β-Si3N4 [P63/m], Rh on Si's site, net spin 1 μB at charge 0 and 2 μB at charge -1 / HISS (remark: such values missed their lab check) / emission width at 0 K (electron capture at charge 0): 0.56 eV
a-In–Ga–Zn–O with cation ratio In:Ga:Zn = 4:2:3, In atom (bonded to 6 O; 3.85 Å from the defect) at an O vacancy (charge +2; the missing O was bonded to 3 In and 1 Ga; nearest metals In at 2.0 Å, In at 2.4 Å, In at 2.7 Å, Ga at 2.9 Å and In at 3.2 Å) / HSE06 on r2SCAN geometries (remark: such values missed their lab check, which had only other elements; a learned potential made the glass) / quadrupole coupling C_Q of ¹¹⁵In: -168 MHz
the product complex of the gas-phase ligand exchange MoF6 + AlCl3 → MoClF5 + AlCl2F, singlet / ωB97M-V//ωB97X-D3(BJ) (remark: not checked against measurements) / enthalpy at 298 K relative to the separated reactants: -65.6 kJ/mol
gaseous In(CH2Ph)Cl2, name: (benzyl)dichloroindium / ωB97X-D3(BJ) / In-C distance (center to ligand): 2.130 Å / In-Cl distance (center to ligand): 2.313 Å / C-In-Cl angle: 124 degrees / Cl-In-Cl angle: 113 degrees
pre-reaction complex of the gas-phase reaction CH3CH2OH + SiH(NH2)3 → H2 + Si(NH2)3(OCH2CH3), singlet; second reactant: a molecular model of a hydride on nitride; surface modeled: silicon nitride / PW6B95-D3(BJ)//ωB97X-D3(BJ) (remark: not checked against measurements) / enthalpy at 298 K relative to the separated reactants: -25.7 kJ/mol
Si(100)-(2×1), with one Cl on each dimer atom, etch step (*Si)2(*SiCl)Si• + IF5(g) → (*Si)2(*SiCl)SiF + IF4(g) (the dangling bond taking F from IF5), 1.18 nm² cell / transition-state theory on HSE06-D3(BJ)//r2SCAN+rVV10 with a ωB97M-V cluster correction (remark: r2SCAN+rVV10 missed its lab check on barriers; semilocal DFT tends to lower or remove radicals' barriers) / log10 of the rate of crossing the barrier in s⁻¹ (from the gas at 1 Torr, per free site, 25 °C): 0.0 / log10 of the rate of crossing the barrier in s⁻¹ (from the gas at 1 Torr, per free site, 250 °C): 1.0 / log10 of the rate of crossing the barrier in s⁻¹ (from the gas at 1 Torr, per free site, 600 °C): 1.7 / log10 of the rate constant of crossing the barrier in s⁻¹ (from the adsorbed state, 25 °C): 7.5 / log10 of the rate constant of crossing the barrier in s⁻¹ (from the adsorbed state, 250 °C): 10.0 / log10 of the rate constant of crossing the barrier in s⁻¹ (from the adsorbed state, 600 °C): 11.3
reaction Ru(tmm)(CO)* → Ru(tmm)* + CO* on Ru(10-11), tmm: trimethylenemethane / rev-vdW-DF2 (remark: this method puts whole depositions too far uphill) / reaction energy (each species adsorbed separately): -0.11 eV
gaseous ZrCpF2⁻, singlet, anion of: (cyclopentadienyl)difluorozirconium / r2SCAN-D4//ωB97X-D3(BJ) / electronic energy of the triplet relative to the singlet: 0.07 eV
gaseous Hf(vinyl)Cl3, name: trichloro(vinyl)hafnium / ωB97X-D3(BJ) / Hirshfeld charge on the Hf atom: 0.69 e / Hirshfeld charge on the vinyl ligand: -0.16 e / Hirshfeld charge on each Cl atom: -0.18 e
vapor-phase Bi(SH) splitting into one bismuth atom and SH / B2GP-PLYP-D3(BJ)//ωB97X-D3(BJ) (remark: not checked against measurements) / bond dissociation energy at 0 K: 2.26 eV
amorphous InGaZnO4 of low density (5.53 g/cm³), O atom (bonded to 3 In and 1 Zn at 2.08 to 2.18 Å), defect-free, quenched sample 5 / LAK on r2SCAN geometries (remark: such values missed their lab check; a learned potential made the glass) / quadrupole coupling C_Q of ¹⁷O: 1.27 MHz
AlSb [F-43m], C on Sb's site, charge -1, no free-carrier scattering / HSE06 (partly with r2SCAN force constants) + T-matrix and Boltzmann transport (remark: the same calculation in r2SCAN missed its lab check on dopants that give free carriers; the defect's scattering is probably a little low) / lattice thermal conductivity at 300 K (1e17 defects/cm³): 68.2 W/(m K) / lattice thermal conductivity at 300 K (1e18 defects/cm³): 65.4 W/(m K) / lattice thermal conductivity at 300 K (1e19 defects/cm³): 51.0 W/(m K) / lattice thermal conductivity at 300 K (1e20 defects/cm³): 26.4 W/(m K) / lattice thermal conductivity at 300 K (1e21 defects/cm³): 9.86 W/(m K)
aqueous cleavage of the Si-N bond of SiH-NH at a corner of the cage Si4(NH)6, whose other corners bear H (a cluster model of silicon nitride) by water, 3 further explicit waters, in pure water, a second alternative to the lowest path found, associative path / r2SCAN-D4/SMD//B3LYP-D4 (remark: this method missed its lab check; ωB97M-V's Si-N barriers are far below those from measured etch rates) / Gibbs energy barrier at 25 °C (largest rise from the reactants or any minimum reached first): 73.0 kJ/mol
Zr2Si [I4/mcm], 0.2 at.% excess Si / RPBE + dilute-defect thermodynamics (remark: the same calculation in r2SCAN missed its lab check on diffusion in compounds; a lower path may exist) / effective activation energy at 300 °C of diffusion by the Si antisite-vacancy pair, formation plus migration (along c): 3.61 eV
Σ55 (9-52)[11-2] symmetric tilt grain boundary in bcc Nb / DFT-r2SCAN (remark: not checked against measurements) / work of separation to the crystal's plain, relaxed faces: 3.63 J/m² / work of cleaving the perfect crystal on the boundary's planes: 4.87 J/m²
a-In–Ga–Zn–O with cation ratio In:Ga:Zn = 1:3:2, 96 O atoms, pristine structure from quench run 5 / r2SCAN with semicore states (remark: such values missed their lab check; a learned potential made the glass) / mean size of the quadrupole coupling C_Q of ¹⁷O (over all): 4.16 MHz / mean size of the quadrupole coupling C_Q of ¹⁷O (over the 65 bonded to 3 metals): 4.93 MHz / mean size of the quadrupole coupling C_Q of ¹⁷O (over the 30 bonded to 4 metals): 2.45 MHz
m-HfO2, substitutional beryllium impurity at the hafnium site, charge -2, atom: O with 3 Hf at 2.07 to 2.13 Å, 2.3 Å from the defect / PBEsol ΔSCF on r2SCAN geometries (remark: such values missed their lab check) / core-level O 1s binding-energy shift (relative to the same site in the perfect crystal): -1.11 eV / core-level O 1s binding-energy shift (relative to the mean over O's sites in the perfect crystal): -0.87 eV
gas-phase abstraction Ru(C6H6)(chd) + CH3 → Ru(cyclo[CH2CHCHCHCHCH])(C6H6) + CH4, chd: 1,3-cyclohexadiene / transition-state theory with Eckart tunneling on PW6B95-D3(BJ)//ωB97X-D3(BJ) (remark: not checked against measurements) / log10 of the rate constant in cm³ molecule⁻¹ s⁻¹ (100 °C, high-pressure limit): -16.6 / log10 of the rate constant in cm³ molecule⁻¹ s⁻¹ (200 °C, high-pressure limit): -16.1 / log10 of the rate constant in cm³ molecule⁻¹ s⁻¹ (300 °C, high-pressure limit): -15.6 / log10 of the rate constant in cm³ molecule⁻¹ s⁻¹ (400 °C, high-pressure limit): -15.3
a-In–Ga–Zn–O with cation ratio In:Ga:Zn = 2:3:1, O atom (bonded to 2 Ga and 1 Zn; 2.80 Å from the defect) at an O vacancy holding one H (charge -1; as H on metal; the missing O was bonded to 1 In and 2 Ga; nearest metals Ga at 2.0 Å, In at 2.1 Å, Ga at 2.2 Å, Ga at 2.6 Å and Ga at 3.4 Å) / DFT-r2SCAN (remark: not checked against measurements; a learned potential made the glass; it may ionize in a larger cell; metals trap two of the electrons, and in HSE06 such forms are almost never as stable as charge +1; without the cell's charged background, about 0.2 eV higher per unit of positive charge; with the core hole its sign may differ) / initial-state O 1s binding-energy shift (relative to its element's mean in the defect-free film): -0.30 eV / initial-state O 1s binding-energy shift (relative to the same atom without the defect): 0.05 eV
amorphous In-Ga-Zn oxide (In:Ga:Zn = 1:1:4), O vacancy (charge +1; the missing O was bonded to 1 Ga and 2 Zn; nearest metals Ga at 1.8 Å, Zn at 2.0 Å, Zn at 2.3 Å, Zn at 3.1 Å and Zn at 3.1 Å) / DFT-HSE06 (remark: not checked against measurements; a learned potential made the glass) / energy relative to the mean of the two neighbouring charge states (positive if this form is never stable): 0.53 eV
gas-phase F-loss channel [SiF3(OAc)]⁺ → [SiF2(OAc)]⁺ + F / ωB97M-V//ωB97X-D3(BJ) (remark: not checked against measurements) / dissociation energy at 0 K: 2.62 eV
an adlayer of C6H6 on Ru/Si-terminated CsCl-type RuSi(110), 1.7 nm² cell / optB88-vdW//rev-vdW-DF2 (remark: not checked against measurements; at best metastable in rev-vdW-DF2; a forced packing, past saturation) / mean adsorption energy per adsorbate (negative if bound) (2.9 per nm²): 0.50 eV
perovskite SrTiO3 with 1 Hf for Ti in 4 formula units, (111) film clamped to the lattice of SrRuO3, space group P1, pseudocubic axes a ≤ b ≤ c, single domain at 0 K and fixed strain / r2SCAN+rVV10 with PBEsol's Born charges and ε∞ (remark: this method missed its lab check; for one orientation of the dopants; seems to include a switch that may be irreversible; the cell is polar, so this may be a frozen ferroelectric's response; r2SCAN+rVV10 missed a lab check of how strain shifts anatase's soft mode; omits the quantum motion that keeps real SrTiO3 non-polar) / polarization induced by 1 MV/cm (normal to the film, in the softer sense): 14.65 μC/cm² / energy density stored at 1 MV/cm (normal to the film, in the softer sense): 3.62 J/cm³
aqueous cleavage of the Si-Si bond of SiF-Si at a corner of a ten-atom cage cut from silicon and capped with H, as on a (111) face (a cluster model of silicon) by water, in neat water with 3 additional explicit waters, associative route / LC-ωPBE-D3(BJ)/SMD//B3LYP-D4 (remark: this method missed its lab check) / Gibbs energy of the reactant complex relative to the separated reactants (25 °C): 23.1 kJ/mol / Gibbs energy of the first transition state relative to the separated reactants (Si-O forms, 25 °C): 84.7 kJ/mol / Gibbs energy of the intermediate relative to the separated reactants (adduct, 25 °C): 74.0 kJ/mol / Gibbs energy of the second transition state relative to the separated reactants (Si-Si breaks and 2 H transfers, 25 °C): 117.9 kJ/mol / Gibbs energy of the product complex relative to the separated reactants (25 °C): -47.2 kJ/mol